compound & symmetry & functional & L* & CIE a* & b* coordinate in CIELAB colour space & CIELAB chroma C* \\
\hline
Ca-Y-Pt-Ga compound CaYPt2Ga2 & P-3m1, trigonal & r2SCAN & 78 & 4 & 12 & 13 \\
Mg-Pd-Cu compound Mg2Pd3Cu & P-3m1, trigonal & r2SCAN & 81 & 4 & 3 & 5 \\
Y6RuTe2 (yttrium ruthenium telluride) & P-62m, hexagonal & r2SCAN+rVV10 & 74 & -3 & 2 & 4 \\
Mg-Zn compound Mg4Zn & I4/m, tetragonal & r2SCAN & 97 & 0.00 & 0.00 & 0.00 \\
Ca3IrSi3 (calcium iridium silicide) & Cmcm, orthorhombic & r2SCAN & 73 & -3 & 3 & 4 \\
Sr2Au15Sb2 & R-3m & r2SCAN & 82 & 1 & 6 & 7 \\
Ti4AuGeN2 & P-6m2 & r2SCAN & 79 & -4 & 2 & 4 \\
Ce2EuF4S2 & I4/mmm, tetragonal & r2SCAN & 45 & -1 & -6 & 6 \\
Sc10Si3As3 & P-62m & r2SCAN & 72 & 1 & 1 & 1 \\
V-Mo compound V2Mo5 & C2/m, monoclinic & r2SCAN & 81 & -2 & 1 & 2 \\
LaCuAl6 & P4/mmm & r2SCAN & 81 & 0.00 & -4 & 4 \\
Ba-Ca-Cu compound BaCaCu10 & Pmmm, orthorhombic & r2SCAN & 81 & 1 & 6 & 6 \\
Ba-Pt-Cu compound Ba2Pt2Cu & Immm, orthorhombic & r2SCAN & 71 & 3 & 1 & 3 \\
Zn5Al3 & R-3m & r2SCAN & 90 & 3 & -5 & 5 \\
La-Rh-Zn compound La4RhZn3 & P4/mmm, tetragonal & r2SCAN & 80 & -4 & -1 & 4 \\
GePrSi & Imma, orthorhombic & r2SCAN & 81 & 1 & 4 & 4 \\
Sr-Al-Sn compound Sr2AlSn2 & Ibam, orthorhombic & r2SCAN & 69 & 0.00 & -10 & 10 \\
NbRhZn & P-62m & r2SCAN & 81 & -1 & 4 & 4 \\
Ta-Co-Au compound TaCo4Au & F-43m, cubic & r2SCAN & 79 & 1 & 0.00 & 1 \\
Ni-Cu compound NiCu3 & Pm-3m, cubic & r2SCAN & 84 & -4 & 2 & 4 \\
CaCrNiP2 & I-4m2 & r2SCAN & 72 & -2 & 6 & 7 \\
MnP-type tungsten monophosphide & Pnma, orthorhombic & r2SCAN & 78 & 1 & 4 & 5 \\
TaNb2C2 & Immm & r2SCAN & 77 & 1 & 2 & 2 \\
Sr-Pd-Bi compound SrPd4Bi12 & Im-3, cubic & r2SCAN+rVV10 & 83 & 2 & 3 & 4 \\
Fe3In2S2 (iron indium sulfide) & R-3m, rhombohedral & r2SCAN & 71 & 3 & 5 & 6 \\
ZrMnCoSi2 (zirconium manganese cobalt silicide) & I-4m2, tetragonal & r2SCAN & 77 & 1 & 6 & 6 \\
Sc3PtGa2AlGe2 & Amm2 & r2SCAN & 77 & -2 & 0.00 & 2 \\
C2SbSnTi4 & P-6m2, hexagonal & r2SCAN & 74 & -1 & 5 & 5 \\
Ba2Pd3AuGe4 (barium palladium gold germanide) & P-4m2, tetragonal & r2SCAN & 81 & -4 & 18 & 18 \\
Sc2TaC3 & C2/m & r2SCAN & 71 & 3 & 3 & 4 \\
Ni4Pt5 & I4/mmm & r2SCAN & 88 & -1 & 5 & 5 \\
Co-Rh-Ir compound CoRhIr & P3m1, trigonal & r2SCAN & 89 & 1 & 3 & 3 \\